Simulation summary

[PBEsol] Ge3Si3N8 (P31c, #159), Al(Ge), 1 out of 6 (remark: doubtful): total spin magnetic moment of the cell = 0.499 μ_B, maximum local spin moment = 0.140 μ_B
[PBE+D3] Al3PAs2 (P3m1, #156), Ge(P), +1.2% (0001) biaxial strain ({111} of the parent cubic lattice), 1 out of 4 replaced (remark: doubtful): total spin magnetic moment of the cell = 0.005 μ_B, maximum local spin moment = 0.001 μ_B
[LDA] Al3GaP4 (P-43m, #215), Ge(Ga), 1 out of 4 (remark: doubtful): total spin magnetic moment of the cell = 0.000 μ_B, maximum local spin moment = 0.000 μ_B
[r²SCAN] In5GaPAs5 (P3m1, #156), V(As)^0 (site 5 of 5), simulation box of 36 atoms (remark: doubtful: the moment doesn't fit the electron count, so bands are partly filled on this k-mesh): total spin magnetic moment of the cell = 0.875 μ_B, maximum local spin moment = 0.094 μ_B
[LDA] CoAl6 (R-3m, #166), Ga(Al) (site 1 of 3), 1 out of 24 (remark: doubtful): total spin magnetic moment of the cell = 1.338 μ_B
[LDA] InAl3As4 (Amm2, #38), V(In)^0, simulation box of 32 atoms (remark: doubtful): total spin magnetic moment of the cell = 0.246 μ_B, maximum local spin moment = 0.072 μ_B
[PBEsol] LiCl (R-3m, #166), V(Cl)^0, (111)-oriented, in-plane biaxial strain of +1%, supercell size 32 atoms: total spin magnetic moment of the cell = 1.002 μ_B, maximum local spin moment = 0.009 μ_B
[LDA] Sn3S4Se2 (P-3m1), I substituting for Se, 25% I (remark: doubtful): total spin magnetic moment of the cell = 0.278 μ_B, maximum local spin moment = 0.048 μ_B
[r²SCAN] LaGd3O6 (Pm, #6), N(O) (site 1 of 6), 1 out of 18: total spin magnetic moment of the cell = 64 μ_B, maximum local spin moment = 6.856 μ_B
[LDA] GeSi2 (P3m1, #156), V(Ge)^0 (next to 4 Ge), simulation box of 36 atoms (remark: doubtful): total spin magnetic moment of the cell = 0.138 μ_B, maximum local spin moment = 0.013 μ_B
[SCAN] cubic perovskite RbMgF3 (Pm-3m, #221), V(Mg)^0, simulation box of 35 atoms: total spin magnetic moment of the cell = 2 μ_B, maximum local spin moment = 0.173 μ_B
[PBEsol] Li3TaO4 (Pmn21), neutral Li-on-Ta antisite, 32-atom cell: total spin magnetic moment of the cell = 4 μ_B, maximum local spin moment = 1.101 μ_B
[mBJ] Al5P2As2Sb (Imm2, #44), Sn(P) (site 1 of 2), 1 out of 6 (remark: doubtful: the moment doesn't fit the electron count, so bands are partly filled on this k-mesh): total spin magnetic moment of the cell = 0.847 μ_B, maximum local spin moment = 0.143 μ_B
[r2SCAN+D3(BJ)-ATM] InGaSe2, V(Ga)^0 in a sheet, simulation box of 48 atoms (remark: doubtful): total spin magnetic moment of the cell = 1 μ_B
[PBEsol] Al2Se3 (R3), P substituting for Se (site 2 of 4), 1 in 24 (remark: doubtful: the moment doesn't fit the electron count, so bands are partly filled on this k-mesh): total spin magnetic moment of the cell = 0.538 μ_B, maximum local spin moment = 0.038 μ_B
[PBE] GeSi3 (P3m1, #156), In(Si) (site 8 of 12), 1 out of 48 (remark: doubtful): total spin magnetic moment of the cell = 0.461 μ_B, maximum local spin moment = 0.095 μ_B
[PBE] CuPt-ordered InAlP2 (R3m, #160), Pb(In), 1 out of 7: total spin magnetic moment of the cell = 0.926 μ_B, maximum local spin moment = 0.098 μ_B
[PBE] Na3ClI2 (P-3m1, #164), V(Na)^0 (next to 3 Cl and 3 I), simulation box of 24 atoms (remark: doubtful: the moment doesn't fit the electron count, so bands are partly filled on this k-mesh): total spin magnetic moment of the cell = 0.554 μ_B, maximum local spin moment = 0.103 μ_B
[mBJ] MgCd2ZnO4 (Pm, #6), As(O) (next to 1 Cd, 1 Mg and 2 Zn), doped with 6.25% arsenic: total spin magnetic moment of the cell = 1 μ_B, maximum local spin moment = 0.399 μ_B
[r2SCAN+D3(BJ)] CaCl2 (R-3m, #166), S(Cl), 1 out of 32: total spin magnetic moment of the cell = 1 μ_B, maximum local spin moment = 0.645 μ_B
[PBE+D3(BJ)] MoWS4 (P-3m1), In substituting for W, 1 in 8 (remark: doubtful): total spin magnetic moment of the cell = 0.146 μ_B, maximum local spin moment = 0.024 μ_B
[LDA] MoSe2, vanadium at the molybdenum position in a sheet, doped with 14.3% vanadium (remark: doubtful: the moment doesn't fit the electron count, so bands are partly filled on this k-mesh): total spin magnetic moment of the cell = 0.555 μ_B, maximum local spin moment = 0.224 μ_B
[PBEsol] Hf3S4Se2 (P-3m1, #164), As(S) (site 1 of 2), doped with 25% arsenic (remark: doubtful): total spin magnetic moment of the cell = 0.105 μ_B, maximum local spin moment = 0.033 μ_B
[AM05] HfGeO4 (Cmmm, #65), N(O) (next to 1 Ge and 2 Hf), doped with 25% nitrogen: total spin magnetic moment of the cell = 1 μ_B, maximum local spin moment = 0.529 μ_B
[revPBE+D3(BJ)] orthorhombic BaI2 (Pnma), Se substituting for I (3-fold site), 12.5% Se: total spin magnetic moment of the cell = 1 μ_B, maximum local spin moment = 0.816 μ_B
[PBE] Ba2SrPbO (P4/mmm, #123), Zr(Sr), 25% Zr-doped, under +3.6% (001) epitaxial strain (remark: doubtful: the moment doesn't fit the electron count, so bands are partly filled on this k-mesh): total spin magnetic moment of the cell = 0.667 μ_B, maximum local spin moment = 0.530 μ_B
[r²SCAN] Sc3YAl2N6 (Cm), C substituting for N (site 6 of 6), 8.33% C: total spin magnetic moment of the cell = 1 μ_B, maximum local spin moment = 0.348 μ_B
[PBE] GeSi5N8 (Pm, #6), V(Si)^0 (site 2 of 5), simulation box of 28 atoms (remark: doubtful: the moment doesn't fit the electron count, so bands are partly filled on this k-mesh): total spin magnetic moment of the cell = 2.957 μ_B, maximum local spin moment = 0.661 μ_B
[PBEsol] Bi2Sb2Se3Te3, I substituting for Te (site 2 of 3) in a sheet, 1 in 6 (remark: doubtful): total spin magnetic moment of the cell = 0.258 μ_B, maximum local spin moment = 0.014 μ_B
[r2SCAN+rVV10] RbNaH2O2 (Pm, #6), F(O) (5-fold site), doped with 25% fluorine, biaxially strained by +1% in the ordered crystal's own (001) plane (remark: doubtful): total spin magnetic moment of the cell = 0.000 μ_B, maximum local spin moment = 0.000 μ_B
[MS2] SrCu2O2 (Fddd, #70), Cl(O), 1 out of 12: total spin magnetic moment of the cell = 1 μ_B, maximum local spin moment = 0.208 μ_B
[optB88-vdW] TlAlPAs (R3m, #160), Cd(Tl) (next to 1 As and 3 P), 1 out of 8 (remark: doubtful): total spin magnetic moment of the cell = 0.001 μ_B, maximum local spin moment = 0.000 μ_B